HoErCBr2 [P3m1, #156]
functional: r2SCAN+rVV10
in-plane (ab) hole effective mass: 1.2 m_e
hole eff. mass (c direction): 21 m_e

Tl3UCl7 (thallium uranium chloride) [P1, #1]
functional: r2SCAN+U
m*_h (19° off [111]): 2.4 m_e
effective hole mass along a direction 5 degrees from the crystallographic b axis: 8.0 m_e
m*_h (10° off [10−1]): 8.3 m_e

PuSe2Br2 [P-1, #2]
functional: r2SCAN+rVV10
m_h at 12° to the (100) plane normal: 35 m_e

Li4SmTb3Se8 [R-3m]
functional: r²SCAN
in-plane (ab) hole effective mass: 1.9 m_e
hole eff. mass (c direction): 0.35 m_e

LaMoO4 (lanthanum molybdenum oxide) [P4/nbm, #125]
functional: r2SCAN+U
in-plane (ab) hole effective mass: 1.8 m_e
hole eff. mass (c direction): 0.92 m_e

C11H8N2OPbS [P-1, #2]
functional: r2SCAN+rVV10
effective hole mass along a direction 4 degrees from the crystallographic b axis: 2.9 m_e
m*_h (7° off [10−1]): 7.7 m_e
m*_h (12° off [101]): 18 m_e

Cs2LaGdO4 (cesium lanthanum gadolinium oxide) [P-3m1, #164]
functional: r²SCAN
in-plane (ab) hole effective mass: 12 m_e

RaCu2O2 [I41/amd]
functional: r²SCAN
in-plane (ab) hole effective mass: 3.3 m_e
hole eff. mass (c direction): 0.56 m_e

BaPbHgO2I2 [Cm, #8]
functional: r2SCAN+rVV10
hole mass 3° off the c-axis: 0.79 m_e
hole effective mass along [010]: 1.2 m_e
m_h at 3° to the (100) plane normal: 6.3 m_e

MgH4C4O6 [C2/c, #15]
functional: r²SCAN
m*_h (14° off [10−1]): 3.6 m_e
m*_h (6° off [101]): 7.4 m_e
hole effective mass along [010]: 45 m_e

SnO (tin monoxide) [I4/m, #87]
functional: r2SCAN+rVV10
in-plane (ab) hole effective mass: 1.0 m_e
hole eff. mass (c direction): 0.69 m_e

RbSmGeS4 [P2_1/m, #11]
functional: r2SCAN+rVV10
hole effective mass along [010]: 0.35 m_e
hole effective mass m_h* at 5° from [100]: 4.7 m_e
hole effective mass m_h* at 5° from the (001) normal: 10 m_e

Ba2Pb(OH)6 [R-3, #148]
functional: r2SCAN+rVV10
in-plane (ab) hole effective mass: 7.8 m_e
hole eff. mass (c direction): 1.6 m_e

CuHgPaTe3 (copper mercury protactinium telluride) [P2_1/m, #11]
functional: r2SCAN+rVV10
hole effective mass along [010]: 0.77 m_e
m_h at 18° to the (100) plane normal: 7.0 m_e
hole mass 18° off the c-axis: 8.0 m_e

C7H8Cl3N4ORe [P-1]
functional: r2SCAN+rVV10
m*_h (8° off [110]): 4.2 m_e
m*_h (18° off [1−10]): 34 m_e

CoFeRhO4 (cobalt iron rhodium oxide) [P4_122, #91]
functional: r2SCAN+U
in-plane (ab) hole effective mass: 2.6 m_e
hole eff. mass (c direction): 4.4 m_e